First-principles data

gas-phase reaction [Ti(vinyl)4]2 → 2 Ti(vinyl)4
functional: PBE0-D3(BJ)
remark: not checked against measurements
dissociation enthalpy at 298 K: 41.0 kJ/mol
reaction entropy at 298 K and 1 bar: 268 J/(mol K)

gas-phase reaction [In(OMe)3]2 → 2 In(OMe)3
functional: r2SCAN-D4//PBE0-D3(BJ)
remark: not checked against measurements
dissociation enthalpy at 298 K: 222.0 kJ/mol

gas-phase reaction [Hf(NMe2)4]2 → 2 Hf(NMe2)4
functional: ωB97M(2)//PBE0-D3(BJ)
remark: not checked against measurements
dissociation enthalpy at 298 K: 80.8 kJ/mol

gas-phase reaction [Sc(iPr)3]2 → 2 Sc(iPr)3
functional: PBE0-D3(BJ)
remark: not checked against measurements
dissociation enthalpy at 298 K: 191.6 kJ/mol
reaction entropy at 298 K and 1 bar: 225 J/(mol K)

the gas-phase reaction [YH3]2 → 2 YH3
functional: ωB97M-V//PBE0-D3(BJ)
remark: not checked against measurements
dissociation enthalpy at 298 K: 271.0 kJ/mol
Gibbs energy of reaction at 298 K and 1 bar: 214 kJ/mol
Gibbs energy of reaction at 500 K and 1 bar: 175 kJ/mol
Gibbs energy of reaction at 700 K and 1 bar: 136 kJ/mol

the gas-phase reaction Cu2(iPr-amd)2 → 2 Cu(iPr-amd), iPr-amd: N,N'-diisopropylacetamidinate
functional: optB88-vdW//PBE0-D3(BJ)
remark: not checked against measurements
dissociation enthalpy at 298 K: 419.3 kJ/mol

the gas-phase reaction [ZnH(NMe2)]2 → 2 ZnH(NMe2)
functional: PBE0-D3(BJ)
remark: not checked against measurements
dissociation enthalpy at 298 K: 133.8 kJ/mol
reaction entropy at 298 K and 1 bar: 179 J/(mol K)

gas-phase reaction [V(CF3)4]2 → 2 V(CF3)4
functional: ωB97M(2)//PBE0-D3(BJ)
remark: not checked against measurements; a ground state's spin is unsure
dissociation enthalpy at 298 K: 38.9 kJ/mol

the gas-phase reaction [Al(OiPr)3]2 → 2 Al(OiPr)3
functional: PBE0-D3(BJ)
remark: not checked against measurements
dissociation enthalpy at 298 K: 286.7 kJ/mol
reaction entropy at 298 K and 1 bar: 214 J/(mol K)

gas-phase reaction [Y(nPr)3]2 → 2 Y(nPr)3
functional: PBE0-D3(BJ)
remark: not checked against measurements
dissociation enthalpy at 298 K: 197.9 kJ/mol
reaction entropy at 298 K and 1 bar: 172 J/(mol K)

the gas-phase reaction [BH2(OMe)]2 → 2 BH2(OMe)
functional: r2SCAN-D4//PBE0-D3(BJ)
remark: not checked against measurements
dissociation enthalpy at 298 K: 46.6 kJ/mol

gas-phase reaction [MgPh2]2 → 2 MgPh2
functional: ωB97M(2)//PBE0-D3(BJ)
remark: not checked against measurements
dissociation enthalpy at 298 K: 143.0 kJ/mol

gas-phase reaction [SnF4]2 → 2 SnF4
functional: ωB97M(2)//PBE0-D3(BJ)
dissociation enthalpy at 298 K: 71.4 kJ/mol

the gas-phase reaction W2O2Cl8 → 2 WOCl4
functional: r2SCAN-D4//PBE0-D3(BJ)
remark: not checked against measurements
dissociation enthalpy at 298 K: 33.5 kJ/mol

gas-phase reaction [La(vinyl)3]2 → 2 La(vinyl)3
functional: PBE0-D3(BJ)
remark: not checked against measurements
dissociation enthalpy at 298 K: 186.0 kJ/mol
reaction entropy at 298 K and 1 bar: 209 J/(mol K)

gas-phase reaction [TiBr4]2 → 2 TiBr4
functional: CCSD(T)//PBE0-D3(BJ)
remark: not checked against measurements; the dimer is a loose pair
dissociation enthalpy at 298 K: 15.9 kJ/mol

the gas-phase reaction [InCl2(SH)]2 → 2 InCl2(SH)
functional: ωB97M-V//PBE0-D3(BJ)
remark: not checked against measurements
dissociation enthalpy at 298 K: 140.0 kJ/mol
Gibbs energy of reaction at 298 K and 1 bar: 80 kJ/mol
Gibbs energy of reaction at 500 K and 1 bar: 36 kJ/mol
Gibbs energy of reaction at 700 K and 1 bar: -8 kJ/mol

gas-phase reaction [Zn(Me-amd)2]2 → 2 Zn(Me-amd)2, Me-amd: N,N'-dimethylacetamidinato
functional: ωB97M-V//PBE0-D3(BJ)
remark: not checked against measurements
dissociation enthalpy at 298 K: 139.0 kJ/mol
Gibbs energy of reaction at 298 K and 1 bar: 66 kJ/mol
Gibbs energy of reaction at 500 K and 1 bar: 17 kJ/mol
Gibbs energy of reaction at 700 K and 1 bar: -32 kJ/mol

gas-phase reaction [ZnMe(OH)]2 → 2 ZnMe(OH)
functional: ωB97M-V//PBE0-D3(BJ)
remark: not checked against measurements
dissociation enthalpy at 298 K: 140.3 kJ/mol
Gibbs energy of reaction at 298 K and 1 bar: 92 kJ/mol
Gibbs energy of reaction at 500 K and 1 bar: 58 kJ/mol
Gibbs energy of reaction at 700 K and 1 bar: 24 kJ/mol

gas-phase reaction [AlF3]2 → 2 AlF3
functional: r2SCAN-D4//PBE0-D3(BJ)
dissociation enthalpy at 298 K: 210.2 kJ/mol

the gas-phase reaction [In(iBu)3]2 → 2 In(iBu)3
functional: PBE0-D3(BJ)
remark: the dimer is a loose pair
dissociation enthalpy at 298 K: 47.6 kJ/mol
reaction entropy at 298 K and 1 bar: 226 J/(mol K)

gas-phase reaction [TaEt5]2 → 2 TaEt5
functional: r2SCAN-D4//PBE0-D3(BJ)
remark: not checked against measurements; the dimer is a loose pair
dissociation enthalpy at 298 K: 6.5 kJ/mol

gas-phase reaction [ZnH(vinyl)]2 → 2 ZnH(vinyl)
functional: PBE0-D3(BJ)
remark: not checked against measurements
dissociation enthalpy at 298 K: 40.7 kJ/mol
reaction entropy at 298 K and 1 bar: 149 J/(mol K)

the gas-phase reaction Ru2Cl4(CO)6 → 2 RuCl2(CO)3
functional: PBE0-D3(BJ)
remark: not checked against measurements
dissociation enthalpy at 298 K: 196.2 kJ/mol
reaction entropy at 298 K and 1 bar: 216 J/(mol K)

gas-phase reaction [Ca(OEt)2]2 → 2 Ca(OEt)2
functional: CCSD(T)//PBE0-D3(BJ)
remark: not checked against measurements
dissociation enthalpy at 298 K: 252.2 kJ/mol

gas-phase reaction [GaH2(OtBu)]2 → 2 GaH2(OtBu)
functional: r2SCAN-D4//PBE0-D3(BJ)
remark: not checked against measurements
dissociation enthalpy at 298 K: 198.9 kJ/mol

gas-phase reaction [La(OMe)3]2 → 2 La(OMe)3
functional: ωB97M(2)//PBE0-D3(BJ)
remark: not checked against measurements
dissociation enthalpy at 298 K: 214.1 kJ/mol

gas-phase reaction [BCl2(OEt)]2 → 2 BCl2(OEt)
functional: CCSD(T)//PBE0-D3(BJ)
remark: not checked against measurements
dissociation enthalpy at 298 K: 46.1 kJ/mol

the gas-phase reaction [Hf(NH2)4]2 → 2 Hf(NH2)4
functional: CCSD(T)//PBE0-D3(BJ)
remark: not checked against measurements
dissociation enthalpy at 298 K: 175.2 kJ/mol

gas-phase reaction [MoBr4]2 → 2 MoBr4
functional: ωB97M(2)//PBE0-D3(BJ)
remark: not checked against measurements; a ground state's spin is unsure
dissociation enthalpy at 298 K: 56.1 kJ/mol

gas-phase reaction [LiCl]2 → 2 LiCl
functional: PBE0-D3(BJ)
dissociation enthalpy at 298 K: 213.5 kJ/mol
reaction entropy at 298 K and 1 bar: 134 J/(mol K)

gas-phase reaction Co2Cl4 → 2 CoCl2
functional: PBE0-D3(BJ)
remark: not checked against measurements; a ground state's spin is unsure
dissociation enthalpy at 298 K: 126.4 kJ/mol
reaction entropy at 298 K and 1 bar: 141 J/(mol K)